[SevenNet-0 (machine-learned potential)] Ti4VCrN6 [C2/m], neutral Ti vacancy (site 2 of 2), 24-atom cell, from the pure elements: energy of formation = 3.48 eV
[r2SCAN] (110)-oriented cubic TaMnCo2 surface [No. 225], 6.2 Å thick film: DOS within ~0.2 eV of EF = 0.744 states/eV per atom, degree of spin polarisation around EF = -29.57 %, highest spin moment of any atom = 3.899 Bohr magnetons
[r2SCAN] (110)-oriented tetragonal Ta2NbMo3 surface [No. 123], 4.5 Å thick film: vacuum work function = 4.53 eV
[r2SCAN] Sc2S3 [R-3], neutral Sc vacancy (site 3 of 3), 30-atom cell: average outward relaxation of the first-neighbor shell around the defect = 0.172 Å, max. displacement of host atoms = 0.228 Å
[r2SCAN] (100)-oriented monoclinic FePt surface [No. 12], 13.0 Å thick film: surface formation energy = 1.84 J/m²
[PBEsol] Sn3Ge3Si [Cm], neutral Sn vacancy (site 4 of 6), 42-atom cell (remark: doubtful): DOS within ~0.4 eV of EF = 0.216 states/eV per atom
[BEEF-vdW] (100)-oriented orthorhombic ScNiSi3 surface [No. 65], 7.6 Å thick film: DOS within ~0.2 eV of EF = 0.484 states/eV per atom
[HSE06] (010)-oriented orthorhombic ordered Cd0.2Zn0.8S surface [No. 44], 9.6 Å thick film: electron affinity = 3.45 eV